DFT results

When neutral oxygen in an interstitial position (O_i) in trigonal Hf2ZrCN2 (space group #164) (24-atom cell, from the pure elements) is calculated with SevenNet-0 (machine-learned potential), the defect formation energy is -0.7 eV.

When a neutral Bi-on-Li antisite (site 4 of 4) in Li4Ag2InBi (space group R3m) (32-atom cell, from the pure elements) is calculated with r2SCAN meta-GGA (remark: doubtful: it includes the strain energy of another functional's geometry), the defect formation energy is 1.6 eV.

When a neutral copper vacancy (V_Cu) (site 1 of 2) in kesterite Cu2ZnSnS4 (32-atom cell, from the pure elements) is calculated with GGA-PBE, the defect formation energy is 0.8 eV.

When a neutral tellurium vacancy (V_Te) (site 1 of 8) in monoclinic HfTiGe2Te8 (space group #8) (36-atom cell, from the pure elements) is calculated with SevenNet-0 (machine-learned potential) (remark: doubtful: it includes the strain energy of another functional's geometry), the defect formation energy is 1.2 eV.